First-principles data

Formula & System & Theory & Remark & Quadrupole coupling C_Q of ¹⁷O [MHz] \\
\hline
a-InGaZnO4 & O atom (bonded to 1 Ga and 2 Zn; 3.14 Å from the defect) at interstitial H (charge +1; as a hydroxyl; nearest metals Zn at 2.5 Å, Zn at 2.5 Å, In at 2.6 Å, Zn at 2.7 Å and Ga at 3.1 Å) & LAK on r²SCAN geometries & such values missed their lab check; a learned potential made the glass; includes a lasting rearrangement of the glass & 4.76 \\